Q: What does DFT (r2SCAN) give for MgAu₅ [C2/m, monoclinic]?
A: The nearest neighbours (Au–Au) is 2.86 Å and the nearest neighbours (Mg–Au) is 2.86 Å.

Task: estimate the r²SCAN+U result for K₂TlNiF₆ [R-3, rhombohedral].
Answer: nearest neighbours (Ni–F) 1.96 Å, nearest neighbours (Tl–F) 2.19 Å and nearest neighbours (K–F) 2.64 Å

Q: What does DFT (r2SCAN) give for Tl₂Zr₃S₆ [C2/m, monoclinic]?
A: The nearest neighbours (Zr–S) is 2.59 Å and the nearest neighbours (Tl–S) is 3.19 Å.

Task: estimate the r²SCAN+rVV10 result for Cs₂Er₂PaS₆ [C2/m, monoclinic].
Answer: nearest neighbours (Er–S) 2.72 Å, nearest neighbours (Pa–S) 2.74 Å and nearest neighbours (Cs–S) 3.48 Å